Simulation summary

Formula, System, Theory, Remark, Result
isolated neutral Be–V atom pair, "most stable electronic state found, E = 0 for the dissociated atoms", scalar-relativistic CCSD(T), not checked against measurements, interaction energy (0.07 Å apart) 11607.7 eV; interaction energy (0.1 Å apart) 6851.2 eV; interaction energy (0.125 Å apart) 4822.5 eV; interaction energy (0.15 Å apart) 3569.9 eV; interaction energy (0.2 Å apart) 2128.8 eV; interaction energy (0.25 Å apart) 1346.1 eV
a-InGaZnO (In:Ga:Zn = 3:2:1), "In atom (bonded to 5 O; 3.48 Å from the defect) at an O vacancy holding one H (charge -1; as H on metal; the missing O was bonded to 2 In, 1 Ga and 1 Zn; nearest metals Ga at 2.1 Å, In at 2.1 Å, Zn at 2.4 Å, In at 2.5 Å and In at 3.6 Å)", LAK on r2SCAN geometries, "such values missed their lab check, which had only other elements; a learned potential made the glass; metals trap two of the electrons, and in HSE06 such forms are almost never as stable as charge +1; includes a lasting rearrangement of the glass", quadrupole coupling C_Q of ¹¹⁵In -220 MHz